Computed values

- sphalerite zinc telluride, C interstitial defect: r²SCAN+rVV10 (remark: this charge state isn't settled) d_min(C–Zn), q = 0 1.95 Å